DFT results

Calculations on Cr7Ga (I4/mmm) with DFT-PBEsol (remark: doubtful) yield a lowest optical-branch frequency at the BZ center (negative for an imaginary mode) of 176.7 cm⁻¹. Calculations on Pd3Au3In2 (Pmmm) with DFT-PBEsol yield a lowest optical-branch frequency at the BZ center (negative for an imaginary mode) of 71.65 cm⁻¹, a R(589 nm) of 60.54 %, an optical constant n at 589 nm of 2.433, a k (589 nm) of 3.588 and a k (193 nm) of 1.796. With DFT-PBEsol, we obtain for TiBi2FeO6 (R3) a lowest optical-branch frequency at the BZ center (negative for an imaginary mode) of 78.93 cm⁻¹. Calculations on FeRh4ZnPb2 (P4/mmm) with DFT-PBEsol yield a lowest optical-branch frequency at the BZ center (negative for an imaginary mode) of 80.79 cm⁻¹. With MACE-MPA-0 (machine-learned potential), we obtain for Ca4Hf3O10 (I4/mmm) a lowest optical-branch frequency at the BZ center (negative for an imaginary mode) of -148.4 cm⁻¹. Calculations on PbZn4Te5 (I-4m2) with PET-OMat-S (machine-learned potential) yield a lowest optical-branch frequency at the BZ center (negative for an imaginary mode) of 10.50 cm⁻¹. Calculations on Zr3TiC2Ge2 (P3m1) with PET-MAD-S 1.6 (machine-learned potential) yield a lowest optical-branch frequency at the BZ center (negative for an imaginary mode) of 87.85 cm⁻¹. Calculations on FeAg8 (I4/mmm) with EAM (force field) yield a lowest optical-branch frequency at the BZ center (negative for an imaginary mode) of 88.52 cm⁻¹. Calculations on ordered In0.75Ga0.25Te (Pmmm) with PET-OMAD-S (machine-learned potential) yield a lowest optical-branch frequency at the BZ center (negative for an imaginary mode) of 32.12 cm⁻¹. With PET-OMat-S (machine-learned potential), we obtain for ScSbS (P4/nmm) a lowest optical-branch frequency at the BZ center (negative for an imaginary mode) of 51.59 cm⁻¹. With DFT-PBEsol, we obtain for ordered LiMg0.5Cd0.5As (P-4m2) a lowest optical-branch frequency at the BZ center (negative for an imaginary mode) of 81.89 cm⁻¹. Calculations on Ti4Ni4GeSi3 (Pm) with PET-OMat-S (machine-learned potential) yield a lowest optical-branch frequency at the BZ center (negative for an imaginary mode) of 123.1 cm⁻¹. With PET-OMat-S+D3(BJ) (machine-learned potential), we obtain for SbAlCl6 (C2/m) a lowest optical-branch frequency at the BZ center (negative for an imaginary mode) of 18.76 cm⁻¹. With DFT-PBEsol, we obtain for Hf5C4O (Immm) a lowest optical-branch frequency at the BZ center (negative for an imaginary mode) of 104.3 cm⁻¹. With MACE-MPA-0 (machine-learned potential), we obtain for ordered PtSi0.5Sn0.5 (Fdd2) (remark: doubtful: it relaxed to a cell whose proportions differ from the given one's by over 8%) a lowest optical-branch frequency at the BZ center (negative for an imaginary mode) of 37.34 cm⁻¹. With PBEsol+D3, we obtain for CO2 (P4_2/mnm) a lowest optical-branch frequency at the BZ center (negative for an imaginary mode) of 93.31 cm⁻¹. Calculations on BaMnAlIn2 (P4/mmm) with PET-OMat-S (machine-learned potential) yield a lowest optical-branch frequency at the BZ center (negative for an imaginary mode) of 66.46 cm⁻¹. With PET-OMat-S (machine-learned potential), we obtain for NaAlSi (P4/nmm) (-1% biaxial strain in the (001) plane) a lowest optical-branch frequency at the BZ center (negative for an imaginary mode) of 118.9 cm⁻¹. With DFT-HSE06, we obtain for Li3PdGa2Al3 (P-62m) a lowest optical-branch frequency at the BZ center (negative for an imaginary mode) of 66.58 cm⁻¹. With MACE-MPA-0 (machine-learned potential), we obtain for Mo3Ir2Cu3 (R32) a lowest optical-branch frequency at the BZ center (negative for an imaginary mode) of 77.51 cm⁻¹. With DFT-r2SCAN, we obtain for MnRhCoSi (F-43m) a lowest optical-branch frequency at the BZ center (negative for an imaginary mode) of 230.3 cm⁻¹. With MACE-MPA-0+D3(BJ) (machine-learned potential), we obtain for HfS5 (Cmcm) a lowest optical-branch frequency at the BZ center (negative for an imaginary mode) of -175.8 cm⁻¹. With SevenNet-l3i5 (machine-learned potential), we obtain for SnSiO3 (Cmcm) a lowest optical-branch frequency at the BZ center (negative for an imaginary mode) of 69.87 cm⁻¹. With DFT-PBEsol, we obtain for Ti4PbSiN2 (P2/m) a lowest optical-branch frequency at the BZ center (negative for an imaginary mode) of 53.55 cm⁻¹.